Calculated properties

| formula | case | theory | remark | molecular ΔE_ads (negative for binding) [eV] |
|---|---|---|---|---|
| amorphous Al2O3 surface with an OH density of 7.2 nm⁻² | MoO2Cl2 adsorbed on a full inhibitor layer of CF3C2H4SH (bound by CF3C2H4SH + OH* → C3H4SF3* + H2O; 2.7 per nm²), less one molecule per cell,, 1.11 nm² periodic slab model | HSE06-D3(BJ)//r²SCAN+rVV10 | not checked against measurements; one patch of a glass that a learned potential made; the slab has a lower form | -1.56 |
| NH2/NH-terminated amorphous Si3N4 (4.3 NH2/nm², 4.3 NH/nm²) | bis(ethylcyclopentadienyl)ruthenium adsorbed on a full inhibitor layer of benzoic acid (bound by PhCOOH + NH2* → C7H5O2* + NH3; 4.3 per nm²), 1.16 nm² periodic slab model | r²SCAN+rVV10 | not checked against measurements; one patch of a glass that a learned potential made; the slab has a lower form | -0.70 |
| bare Ru(0001) | H2O adsorbed on a full inhibitor layer of HCOOH (bound by HCOOH → CHO2* + ½ H2; 7.6 per nm²), 1.57 nm² cell | optB88-vdW//r²SCAN+rVV10 | r2SCAN+rVV10 missed its lab check on layers' densities and losses | -0.84 |
| SiOCH model surface of methylated a-SiO2 (2.8 Si-CH3/nm², 1.4 OH/nm²) | bis(2,4-dimethylpentadienyl)ruthenium adsorbed, 1.45 nm² periodic slab model | r²SCAN+rVV10 | not checked against measurements; one patch of a glass that a learned potential made; the slab may have a lower form | -0.93 |
| bare Cu(111) | tetrakis(ethylmethylamido)hafnium adsorbed on a full inhibitor layer of ethanol (bound by EtOH → C2H5O* + ½ H2; 4.7 per nm²), less one molecule per cell,, 1.48 nm² cell | rev-vdW-DF2//r²SCAN+rVV10 | not checked against measurements | -0.82 |
| bare (110) face of molybdenum | dicarbonyl(methylcyclopentadienyl)(nitrosyl)molybdenum adsorbed on a full inhibitor layer of bis(dimethylamino)dimethylsilane (bound by SiMe2(NMe2)2 → SiC6H17N2* + ½ H2; 2.0 per nm²), less one molecule per cell,, 1.54 nm² periodic slab model | optB88-vdW//r²SCAN+rVV10 | not checked against measurements; the adsorbed molecule has taken so much charge that it has all but reacted | -5.92 |
| bare TiN(100) | MoO2Cl2 adsorbed on a full inhibitor layer of butanal (bound by butanal → C4H7O* + ½ H2; 5.6 per nm²), less one molecule per cell,, 1.78 nm² cell | rev-vdW-DF2//r²SCAN+rVV10 | not checked against measurements | -1.49 |
| bare W(110) | (cyclopentadienyl)tris(dimethylamido)hafnium adsorbed on a full inhibitor layer of thiophene (bound by thiophene → C4H4S*; 2.7 per nm²), less one molecule per cell,, 1.48 nm² cell | rev-vdW-DF2//r²SCAN+rVV10 | not checked against measurements; its electronic state is in doubt | -0.90 |